formula  space group  system  functional  theoretical bandgap energy [eV]
MgIrAgIn  F-43m  -  DFT (PBEsol)  0.00
HfSeHBr  R3m  sheet, 2 layers  HISS+SOC  1.79